ferroelectric orthorhombic HfO2, C_O–F_O center, charge +2, spin 1/2, on the O site with 3 Hf at a mean 2.10 Å and the O site with 3 Hf at a mean 2.10 Å, about C1 symmetry | hybrid DFT (HSE06) (remark: the electron may be partly the host's own) | net spin on all the C atoms 0.63 electrons | net spin on all the F atoms 0.02 electrons | net spin on all the Hf atoms 0.13 electrons | net spin on all the O atoms 0.22 electrons
4H-SiC [#186], F substituting for C complexed with vanadium substituting for Si, 4H polytype, charge +2, spin 1, on the hexagonal site of C and the quasi-cubic site of Si, about C1 symmetry | hybrid DFT (HSE06) | net spin on all the C atoms -0.03 electrons | net spin on all the F atoms 0.05 electrons | net spin on all the Si atoms 0.08 electrons | net spin on all the V atoms 1.91 electrons
HfZrO4 [#7], C_O–La_Hf center, polar orthorhombic phase, Hf and Zr in alternate (001) planes, charge 0, spin 1/2, on the O site with 2 Hf and 2 Zr at a mean 2.19 Å, about C1 symmetry | r²SCAN on HSE06 geometries (remark: this charge is never the stable one) | net spin on all the C atoms 0.59 electrons | net spin on all the Hf atoms 0.03 electrons | net spin on all the La atoms 0.02 electrons | net spin on all the O atoms 0.28 electrons | net spin on all the Zr atoms 0.09 electrons
monoclinic ZrO2 [#14], C_O–C_O center, charge -1, spin 1/2, on the O site with 4 Zr at a mean 2.21 Å and the O site with 3 Zr at a mean 2.09 Å, about C1 symmetry | DD-PBE0 on HSE06 geometries (remark: this charge is never the stable one) | net spin on all the C atoms 0.54 electrons | net spin on all the O atoms 0.16 electrons | net spin on all the Zr atoms 0.29 electrons
cubic C [#227], Li_C, charge 0, spin 3/2, about C3v symmetry | r²SCAN on HSE06 geometries | net spin on all the C atoms 2.70 electrons | net spin on all the Li atoms 0.30 electrons
α-quartz SiO2, C_O–Li_i center, charge 0, spin 1/2, about C1 symmetry | DD-PBE0 on HSE06 geometries | net spin on all the C atoms 0.84 electrons | net spin on all the Li atoms 0.00 electrons | net spin on all the O atoms 0.12 electrons | net spin on all the Si atoms 0.04 electrons
monoclinic Ga2O3, C_O–C_O center, charge +1, spin 1/2, on the O site with 3 Ga at a mean 1.91 Å and the O site with 3 Ga at a mean 1.91 Å, about Ci symmetry | PBEsol on HSE06 geometries | net spin on all the C atoms 0.44 electrons | net spin on all the Ga atoms 0.31 electrons | net spin on all the O atoms 0.25 electrons
beta-Si3N4, C_Si–Hf_Si center, charge -1, spin 1/2, about Cs symmetry | PBEsol on HSE06 geometries | net spin on all the C atoms 0.54 electrons | net spin on all the Hf atoms 0.04 electrons | net spin on all the N atoms 0.27 electrons | net spin on all the Si atoms 0.15 electrons